## manganese distannide (space group I4/mcm)
r²SCAN results
magnetic moment: 0.00 μB per atom